Calculated properties

Compound & Space group & Case & Functional & Calculated largest gap near E$_{F}$ [eV] & Calculated electronic gap between occupied and empty levels [eV] \\
\hline
InAl2P2As & P3m1 & neutral As-on-Al antisite (next to 3 As and 1 P), 54-atom cell & r2SCAN & 0.476 & 0.476 \\
ordered ZnS$_{0.5}$Se$_{0.5}$ & P3m1 & - & LDA & 1.236 & 1.236 \\
Al6PAs5 & Cm & Sn substituting for As (site 3 of 5), 1 in 10 & LDA & 0.329 & 0.000 \\
ordered Hf$_{0.25}$Zr$_{0.75}$O$_{2}$ & Amm2 & Hf$_{\mathrm{Zr}}^{0}$ (site 1 of 2), cell size N$_{atoms}$ = 24 & PBEsol & 4.166 & 4.166 \\